ZrSn3Se2S6 (C2/m) by HSE06 hybrid DFT (remark: doubtful: it includes the strain energy of another functional's geometry) => E_mix (ref. ZrSn3Se8 and ZrSn3S8, both P-3m1) 7.936 meV per atom
ZrSn3Se3S5 (P1) by PBE+D3(BJ) => E_mix (ref. ZrSn3Se8 and ZrSn3S8, both P-3m1) 7.835 meV per atom